First-principles data

Q: What does r2SCAN+rVV10 give for the ligand transfer F* + SiF2Cl2 → Cl* + SiF3Cl, which hands Cl to a top Si atom (originally bonded to 3 O and 1 F) on α-cristobalite SiO2(101) with 4.9 F per nm² (1.63 nm² cell) (remark: not checked against measurements)?
A: The E_ads of the reactant prior to reaction (more negative = stronger binding) is -0.36 eV, the E_rxn, isolated reactants to isolated products is -0.02 eV, the energy change from the separated reactants to the products as adsorbed, desorption not included is -0.23 eV and the E_des(product) is 0.21 eV.